Q: What does r2SCAN+rVV10 give for a Sn atom (bonded to 4 N, and to 2 Ir of the surface) of intact adsorbed Sn(NMe2)4 on pristine Ir(111) (coverage 0.98 per nm²) (remark: partly dissociated, with a bond stretched by over 18%; at best metastable, as a reacted form is lower)?
A: The shortest Sn-N bond distance is 2.08 Å, the Sn-N bond length (max) is 2.40 Å, the d(Sn–Ir_surf) is 2.77 Å and the height z (z = 0 at the top heavy atom of the adsorbate-free surface) is 2.4 Å.